Computed values

r2SCAN meta-GGA run on non-crystalline In–Ga–Zn oxide with [In]:[Ga]:[Zn] = 1:4:1, Ga atom (bonded to 4 O; 3.60 Å from the defect) at interstitial H (charge -1; as a hydroxyl; nearest metals In at 2.4 Å, Ga at 2.5 Å, Ga at 2.7 Å, In at 2.8 Å and In at 2.8 Å) (remark: not checked against measurements; a learned potential made the glass; metals trap two of the electrons, and in HSE06 such forms are almost never as stable as charge +1; includes a lasting rearrangement of the glass; without the cell's charged background, about 0.2 eV higher per unit of positive charge; with the core hole its sign may differ) finished: initial-state Ga 1s binding-energy shift (relative to its element's mean in the defect-free film) = 0.24 eV, initial-state Ga 1s binding-energy shift (relative to the same atom without the defect) = -0.08 eV
PBEsol on r2SCAN geometries run on extra Mo atom in amorphous SiOₓ with x = 1.75, q = 0, mean over supercells (remark: not checked against measurements; the glass is a bond-switching model) finished: barrier to migrate 10 Å from its lowest site = 2.05 eV